1. RbTi2Br9 (P2/c), Rb vacancy: r2SCAN+rVV10 with HSE06 band edges (remark: further charges may be stable) (0/−1) defect level above the top of the valence band 0.77 eV, (0/−1) defect level below the bottom of the conduction band 1.93 eV
2. tetragonal InAlN2 (I-42d, no. 122), Al-site vacancy (VAl): HSE06 hybrid DFT (0/−1) defect level above the top of the valence band 2.05 eV, (0/−1) defect level below the bottom of the conduction band 0.49 eV, (−1/−2) defect level above the top of the valence band 2.12 eV, (−1/−2) defect level below the bottom of the conduction band 0.41 eV
3. monoclinic Cu2Ga2SeS3 (C2, no. 5), Si atom occupying a Ga lattice site (SiGa): DD-RSH-CAM (remark: further charges may be stable) (+1/−1) defect level above the top of the valence band 2.45 eV, (+1/−1) defect level below the bottom of the conduction band 0.06 eV
4. triclinic hafnium titanate (P-1, no. 2), Cl atom occupying an O lattice site (ClO), site 2i at 0.22 0.08 0.88: HSE06 hybrid DFT (+1/0) defect level above the top of the valence band 3.84 eV, (+1/0) defect level below the bottom of the conduction band 1.12 eV
5. Sr4SbAsO (I4mm), Li on Sr's site, site 4b at 0 0.5 0.16: r2SCAN+rVV10 with HSE06 band edges (remark: further charges may be stable) (0/−1) defect level above the top of the valence band 0.15 eV, (0/−1) defect level below the bottom of the conduction band 1.59 eV
6. La2SiO5 (C2/c), O vacancy, site 4e at 0 0.25 0.25: HSE06 hybrid DFT (remark: further charges may be stable) (+2/+1) defect level above the top of the valence band 3.63 eV, (+2/+1) defect level below the bottom of the conduction band 1.93 eV, (+1/0) defect level above the top of the valence band 3.71 eV, (+1/0) defect level below the bottom of the conduction band 1.85 eV
7. monoclinic Ag2SiSe3 (P21/c, no. 14), N atom occupying a Se lattice site (NSe), site 4e at 0.34 0.18 0.02: r2SCAN with HSE06 band edges (0/−1) defect level above the top of the valence band 0.13 eV, (0/−1) defect level below the bottom of the conduction band 1.55 eV
8. cubic Mg3ZnSe4 (P-43m, no. 215), Zn-on-Se antisite defect (ZnSe): r2SCAN+rVV10 with HSE06 band edges (remark: further charges may be stable) (+2/+1) defect level above the top of the valence band 1.88 eV, (+2/+1) defect level below the bottom of the conduction band 1.37 eV, (+1/0) defect level above the top of the valence band 2.07 eV, (+1/0) defect level below the bottom of the conduction band 1.18 eV, (0/−1) defect level above the top of the valence band 3.12 eV, (0/−1) defect level below the bottom of the conduction band 0.13 eV
9. defect chalcopyrite ZnGa2Te4 (I-4), Si on Ga's site, site 2b at 0 0 0.5: HSE06 hybrid DFT (+1/0) defect level above the top of the valence band 1.53 eV, (+1/0) defect level below the bottom of the conduction band 0.27 eV, (0/−1) defect level above the top of the valence band 1.64 eV, (0/−1) defect level below the bottom of the conduction band 0.16 eV
10. sulvanite Cu3NbTe4 (P-43m), Cu on Nb's site: HSE06 hybrid DFT (0/−1) defect level above the top of the valence band 0.54 eV, (0/−1) defect level below the bottom of the conduction band 0.98 eV, (−1/−2) defect level above the top of the valence band 1.02 eV, (−1/−2) defect level below the bottom of the conduction band 0.50 eV
11. cubic scandia, N–Zr defect pair (NO–ZrSc): r2SCAN meta-GGA (remark: N_O–Zr_Sc(+5) has rearranged away from the named sites; N_O–Zr_Sc(+5) may not be converged) (+5/+3) defect level above the top of the valence band 0.23 eV
12. cubic calcium fluoride (Fm-3m, no. 225), Sc atom occupying a Ca lattice site (ScCa): r2SCAN with HSE06 band edges (+1/0) defect level above the top of the valence band 7.59 eV, (+1/0) defect level below the bottom of the conduction band 1.86 eV, (0/−1) defect level above the top of the valence band 9.39 eV, (0/−1) defect level below the bottom of the conduction band 0.06 eV
13. orthorhombic Ti3Sn7O20 (Cmmm, no. 65), Al atom occupying a Ti lattice site (AlTi), site 2a at 0 0 0: r2SCAN with HSE06 band edges (remark: further charges may be stable) (0/−1) defect level above the top of the valence band 0.85 eV, (0/−1) defect level below the bottom of the conduction band 2.85 eV
14. orthorhombic In2SnO5 (Cmcm, no. 63), Fe atom occupying a Sn lattice site (FeSn): HSE06 hybrid DFT (remark: further charges may be stable) (+1/0) defect level above the top of the valence band 0.48 eV, (+1/0) defect level below the bottom of the conduction band 2.44 eV, (0/−1) defect level above the top of the valence band 1.49 eV, (0/−1) defect level below the bottom of the conduction band 1.43 eV
15. orthorhombic magnesium telluromolybdate (P21212, no. 18), N atom occupying an O lattice site (NO), site 4c at 0.23 0.17 0.21: DD-RSH-CAM (remark: further charges may be stable) (+3/0) defect level above the top of the valence band 1.94 eV, (+3/0) defect level below the bottom of the conduction band 3.30 eV, (0/−1) defect level above the top of the valence band 2.07 eV, (0/−1) defect level below the bottom of the conduction band 3.17 eV
16. MgPd2PtO6 (Cmmm), Sm on Pd's site: r2SCAN with HSE06 band edges (remark: 4f levels left out) (0/−1) defect level above the top of the valence band 0.01 eV, (0/−1) defect level below the bottom of the conduction band 0.48 eV
17. AgZn2InS4 (I-42m), Ag vacancy: r2SCAN with HSE06 band edges (0/−1) defect level above the top of the valence band 0.12 eV, (0/−1) defect level below the bottom of the conduction band 2.06 eV
18. orthorhombic lanthanum selenite (Pnma, no. 62), F atom occupying an O lattice site (FO), site 4c at 0.16 0.25 0.07: r2SCAN with HSE06 band edges (+1/0) defect level above the top of the valence band 2.04 eV, (+1/0) defect level below the bottom of the conduction band 3.02 eV, (0/−1) defect level above the top of the valence band 2.50 eV, (0/−1) defect level below the bottom of the conduction band 2.55 eV
19. tetragonal YAgTe2 (P-421m, no. 113), Fe atom occupying an Y lattice site (FeY): r2SCAN+rVV10 with HSE06 band edges (remark: further charges may be stable) (0/−1) defect level above the top of the valence band 0.25 eV, (0/−1) defect level below the bottom of the conduction band 1.19 eV, (−1/−2) defect level above the top of the valence band 1.30 eV, (−1/−2) defect level below the bottom of the conduction band 0.15 eV
20. perovskite YGaO3, Mg atom occupying an Y lattice site (MgY): HSE06 hybrid DFT (0/−1) defect level above the top of the valence band 0.73 eV, (0/−1) defect level below the bottom of the conduction band 5.08 eV
21. orthorhombic NaCdAs (Pnma, no. 62), As-site vacancy (VAs): r2SCAN with HSE06 band edges (+1/0) defect level above the top of the valence band 0.23 eV, (+1/0) defect level below the bottom of the conduction band 0.00 eV
22. tetragonal magnesium boron nitride (P4/mmm, no. 123), Al atom occupying a Mg lattice site (AlMg), site 1a at 0 0 0: r2SCAN with HSE06 band edges (+1/0) defect level above the top of the valence band 1.24 eV, (+1/0) defect level below the bottom of the conduction band 0.02 eV
23. monoclinic gallium(III) oxide, Zr atom occupying a Ga lattice site (ZrGa), site 4i at 0.34 0 0.19: HSE06 hybrid DFT (remark: further charges may be stable) (+1/0) defect level above the top of the valence band 4.18 eV, (+1/0) defect level below the bottom of the conduction band 0.03 eV
24. cubic Zn8TeSe7 (F-43m, no. 216), Te-site vacancy (VTe): r2SCAN with HSE06 band edges (remark: further charges may be stable) (+2/0) defect level above the top of the valence band 1.13 eV, (+2/0) defect level below the bottom of the conduction band 0.99 eV